DFT results

* ring fragment cyclo[C(CH3)CH2CH2CHCH] on Si-terminated ZrSi2(021), axes c < a < b: rev-vdW-DF2 shortest C-Si distance (adsorbate C, surface Si) 1.95 Å, r_max(C–C), adsorbate-internal bonds 1.55 Å
* CH3 adsorbed on Si-terminated PtSi(011) (axes b < a < c) precovered with 3.8 CH3 per nm², 1.58 nm² cell: rev-vdW-DF2 shortest C-Si distance (adsorbate C, surface Si) 1.89 Å, C–H bond length in the adsorbate 1.10 Å
* CH2C(CH2)NH2/NiSi(010) (Ni/Si-terminated, axis convention b < a < c): rev-vdW-DF2 shortest C-Si distance (adsorbate C, surface Si) 2.00 Å, r_max(C–C), adsorbate-internal bonds 1.46 Å, C–N bond length in the adsorbate 1.33 Å